low-density amorphous InGaZnO4 (4.75 g/cm³), O atom (bonded to 2 In and 2 Zn at 2.01 to 2.57 Å), melt-quench model no. 7, without defects
functional: LAK on r2SCAN geometries
remark: such values missed their lab check; a learned potential made the glass
quadrupole coupling C_Q of ¹⁷O: -2.89 MHz

CH3CH2C(O)CHCHCHCH(a) → CH3CH2C(O)CHCHCCH(a) + H(a) on the Mo(110) facet
functional: optB88-vdW//rev-vdW-DF2
remark: not checked against measurements
reaction energy (each species adsorbed separately): -0.62 eV